DFT results

TaF₄Cl → TaF₄ + Cl (gas phase) was studied in ωB97M-V//ωB97X-D3(BJ) (remark: not checked against measurements), where its D_0 equals 4.24 eV.
The reaction O-H* + Ru(EtCp)2 → O-Ru(EtCp)* + EtCpH (Ru(EtCp)2 = bis(ethylcyclopentadienyl)ruthenium) at a full inhibitor layer of butyltrihydroxysilane (bound by Si(nBu)(OH)3 + H* → SiC4H11O2* + H2O; 2.8 per nm²) on OH-terminated amorphous SiO₂ (4.1 OH nm⁻²) (cell footprint 1.45 nm²) was studied in r2SCAN+rVV10 (remark: not checked against measurements; one patch of a glass that a learned potential made; the slab has a lower form), where its reaction energy with the products still adsorbed, referenced to the separated reactants equals 1.48 eV and its reaction energy including product desorption, relative to the separated reactants equals 1.67 eV.
Within DFT-r2SCAN, H_i in an Pt(111)/a-HfO₂/Pt(111) stack (interface 1, 8.9 Å from the electrode's outer plane, in the amorphous HfO₂ film, 9.9×10¹³ /cm²) (remark: one site in one model; includes a wider rearrangement of the stack; only one void was searched; not checked against measurements) is found to have a formation energy at the metal gate Fermi level, chemical potential from H₂ molecules of -0.69 eV.
Within r2SCAN ΔSCF on r2SCAN+rVV10 geometries, a Cl atom (bonded to Cl; accepting an H bond from O) of intact adsorbed Cl2 on hydroxylated (-111) surface of monoclinic HfO₂ with 2.3 terminal and 2.3 bridging OH groups per nm² (adsorbed at a surface density of 0.76 × 10¹⁴ per cm²) (remark: not checked against measurements; less sure, as electrons probably drifted into a level that the hole pulls down) is found to have a Cl 2p3/2 core-level shift with respect to Cl bound to another Cl in gaseous Cl₂ of -3.34 eV and a final-state contribution ΔE_final to the Cl 2p3/2 BE shift from Cl bonded to a neighboring Cl in gaseous Cl₂ of -2.38 eV.
Within binary-encounter-Bethe (BEB) theory on Hartree-Fock orbitals with an ωB97M-V threshold, gaseous NH2I (name: iodoamine) (remark: not checked against measurements) is found to have an electron-impact total ionization cross section (TICS) at 10 eV of 0.138 Å², an electron-impact total ionization cross section (TICS) at 12 eV of 0.887 Å², an electron-impact total ionization cross section (TICS) at 15 eV of 2.09 Å², an electron-impact total ionization cross section (TICS) at 20 eV of 3.90 Å², an electron-impact total ionization cross section (TICS) at 30 eV of 6.12 Å² and an electron-impact total ionization cross section (TICS) at 50 eV of 7.62 Å².
Within harmonic transition-state theory on RPBE//rev-vdW-DF2, loss of one H atom from adsorbed CH₃CH₂CH₂C to the surface, forming CH₃CH₂CHC* and H*, on Al-terminated CuAl₂(001) (θ phase) (remark: the surface itself rearranges) is found to have a log10 of the forward rate coefficient in s⁻¹ at 200 °C of 1.5, a log10 of the forward rate coefficient in s⁻¹ at 300 °C of 3.5, a log10 of the forward rate coefficient in s⁻¹ at 400 °C of 5.0 and a base-10 logarithm of the per-site reverse rate constant in s⁻¹ at 300 °C and unit coverages of 7.7.
Within ωB97M-V//ωB97X-D3(BJ), the gas-phase dissociation CF3CH2I⁺ → CF3CHI + H⁺ (parent molecule: 1,1,1-trifluoro-2-iodoethane) (remark: not checked against measurements) is found to have a 0 K dissociation energy of 7.97 eV.
Within transition-state theory on optB88-vdW//r2SCAN+rVV10, MoO2Cl2 adsorbed on a full inhibitor layer of acetylacetone (enol) (bound by Hacac → C5H7O2* + ½ H2; 2.7 per nm²) on bare W(110) surface (cell footprint 1.48 nm², gas pressure set to 10 Pa) (remark: not checked against measurements; it binds more strongly between the inhibitors; with estimated vibrations) is found to have a log10 θeq of the intact molecule at 400 °C, neglecting reactions of -8.2.
Within ωB97M-V//ωB97X-D3(BJ), gaseous W(NH2)2 (name: diamidotungsten) (remark: a ground state's spin is unsure) is found to have a proportion of W 5d character in the vertically ionised molecular orbital of 63 %, a proportion of W 6s character in the vertically ionised molecular orbital of 16 %, a proportion of N 2p character in the vertically ionised molecular orbital of 15 % and a r_rms of the orbital vacated on vertical ionisation of 1.6 Å.
A Ga atom (bonded to 4 O at 1.86 to 1.93 Å) in amorphous InGaZnO4 (defect-free, quenched sample 4) was studied in DFT-r2SCAN (remark: such values missed their lab check; a learned potential made the glass), where its NQCC C_Q for Ga-71 equals 14.6 MHz and its η (EFG) equals 0.67.
Within r2SCAN+rVV10, InCl3 adsorbed on fluorinated bixbyite In2O3(111), with 10.1 F per nm² (coverage 0.56 per nm², intact) (remark: one of several forms of this termination; a bond of the surface opens) is found to have a net QTAIM charge of the adsorbate of 0.18 e and a vacuum energy level shift on adsorption of 0.13 eV.
Within r2SCAN on HSE06 geometries, Vac_Hf in hafnon (HfSiO₄) (charge -3, spin 1/2, about Cs symmetry, nucleus: O with 1 Si at 1.61 Å and 2 Hf at 2.13 to 2.30 Å, 2.74 Å from the atom with the most spin, mean of 2 alike) (remark: this charge is never the stable one; in a test radical the isotropic part was over 25% off the all-electron value) is found to have a ¹⁷O Fermi contact term of -1.97 MHz and a ¹⁷O anisotropic hfi parameter (A∥ − a)/2 of -5.18 MHz.